compound & symmetry & system & theory & remark & result \\
\hline
clean Ru(0001) surface & - & band of the symmetric Ru-C stretch of CH2 bonded to C and three Ru (mixed with the skeletal bend at Ru bonded to C and 9 Ru; one mode per cell) at the reacting site after the step ZnEt2 → ZnEt* + Et*, 1.0 nm² surface cell & r2SCAN+rVV10 & such values missed their lab check in r2SCAN+rVV10; the product may have lower forms & harmonic wavenumber 363 cm-1; harmonic wavenumber with D in place of H 340 cm-1 \\
clean Mo(110) surface & - & band of the rock of CH3 bonded to Al (the lower in wavenumber of 2 such; one mode per cell) at the reacting site after the step AlHMe2 → AlMe2* + H*, 1.1 nm² surface cell & rev-vdW-DF2 & such values missed their lab check in r2SCAN+rVV10; the product may have lower forms & harmonic wavenumber 603 cm-1 \\
α-cristobalite SiO2(101) with 4.9 single silanols per nm² & - & band of the Si-O stretch of OH bonded to Si (mixed with the bend of OH bonded to Si; motion of the slab's own bonds; 5 modes per cell) at the reacting site before the step O-H* + SiH2I2 → O-SiH2I* + HI, 1.6 nm² cell & r2SCAN+rVV10 & such values missed their lab check in r2SCAN+rVV10 & harmonic wavenumber (intensity-weighted mean) 915 cm-1; harmonic wavenumber with D in place of H 873 cm-1 \\
β-Si3N4(0001) with 6.0 NH2 and 6.0 NH per nm² & - & band of the symmetric N-H stretch of weakly hydrogen-bonded NH2 bonded to Si (one mode per cell) at the reacting site after the step N-HfCl3* + N2H4 → N-HfCl2(NHNH2)* + HCl (earlier: HfCl4 binds at N-H and loses Cl as HCl), 1.5 nm² cell & r2SCAN+rVV10 & such values missed their lab check in r2SCAN+rVV10; the product may have lower forms & harmonic wavenumber 3524 cm-1; harmonic wavenumber with D in place of H 2550 cm-1 \\
molybdenite (molybdenum disulfide) & No. 194 & nearest-neighbor Cl$_\text{S}$–O$_\text{S}$ pair, 2H polytype, at the measured lattice, charge 0, Cs symmetry, local vibrational mode: the highest of 3, mainly a stretch of Mo-O & r2SCAN & - & harmonic wavenumber 521 cm-1; harmonic wavenumber (¹⁸O in place of ¹⁶O at the defect's O) 498 cm-1 \\
gallium antimonide-I & - & nearest-neighbor Be$_\text{Ga}$–V$_\text{Sb}$ pair, charge 0, Cs symmetry, local vibrational mode: the 2nd highest of 3, mainly a stretch of Sb-Be & PBEsol at r2SCAN's lattice & - & harmonic wavenumber (64-site cell, one k-point) 512 cm-1 \\
bare W(110) & - & band of the bend of CH bonded to two C and W (mixed with the C-C stretch of CH bonded to two C and W; the 4th highest in wavenumber of 7 such; 2 modes per cell) at the reacting site after the step aniline → NHPh* + H* (aniline dissociates at a bond to H), 1.1 nm² cell & PBEsol & such values missed their lab check in r2SCAN+rVV10; the product may have lower forms & harmonic wavenumber (intensity-weighted mean) 932 cm-1 \\
otherwise H-covered Si(110) & - & band of the bend of SiH bonded to three Si (2 modes per cell) beside the reacting site before the step Si2H6(g) → SiH3* + SiH3* (at two bonded surface atoms (bare Si and bare Ge)), 1.3 nm² cell & PBEsol & - & harmonic wavenumber (intensity-weighted mean) 590 cm-1 \\
zinc-blende gallium arsenide & No. 216 & nearest-neighbor Mg$_\text{Ga}$–N$_\text{As}$ pair, charge -1, C3v symmetry, local vibrational mode: the 3rd highest of 3 & HSE06 at r2SCAN's lattice & - & harmonic wavenumber (64-site cell, one k-point) 312 cm-1 \\
clean Cu(111) surface & - & band of the antisymmetric Ru-C stretch of CH bonded to two C and Ru (2 modes per cell) at the reacting site after the step RuCp2 → Ru(C5H5)* + C5H5*, 0.9 nm² surface cell & PBEsol & such values missed their lab check in r2SCAN+rVV10; the product may have lower forms & harmonic wavenumber (intensity-weighted mean) 397 cm-1 \\
zinc-blende indium phosphide & No. 216 & point defect Be$_\text{In}$, charge -1, Td symmetry, local vibrational mode: the 2nd highest of 2, 3-fold degenerate, in a phonon gap & r2SCAN & its lab check passed, but had no case like this & harmonic wavenumber 245 cm-1; harmonic wavenumber (64-site cell, one k-point) 243 cm-1 \\
HfO2 & Pca21 & La on Hf's site next to interstitial H, charge -2, C1 symmetry, local vibrational mode: the 2nd highest of 3 & RPBE at r2SCAN's lattice & - & harmonic wavenumber 1136 cm-1 \\